Computed values

## low-cristobalite SiO₂(101) (single-silanol coverage: 4.9 nm⁻²), band of the Si-O stretch of O bonded to Al and Si (mixed with the Al-O stretch of O bonded to Al and Si; one mode per cell) at the reacting site before the step Al-O-H* + Hf(NMe2)4 → Al-O-Hf(NMe2)3* + HNMe2 (earlier: AlMe3 monomer binds at O-H and loses Me as CH4, then H2O replaces the grafted group's Me with OH, releasing CH4 (twice)), 1.6 nm² cell
r²SCAN+rVV10 results
mean bond length ⟨r⟩ of the stretching bonds: 1.589 Å
Cartesian spring constant between the bonded atoms along the internuclear axis: 32.1 eV/Å²
participation of the named motion in the band: 60 %

## otherwise H-covered Si(001)-2×1, band of the antisymmetric C-H stretch of CH3 bonded to Si (2 modes per cell) at the reacting site after the step SiH3CH3(g) → SiH3* + CH3* (at the two atoms of one dimer (bare Si and bare Ge)), 2.4 nm² cell
r²SCAN+rVV10 results
remark: the product may have lower forms
mean bond length ⟨r⟩ of the stretching bonds: 1.093 Å
Cartesian spring constant between the bonded atoms along the internuclear axis: 30.3 eV/Å²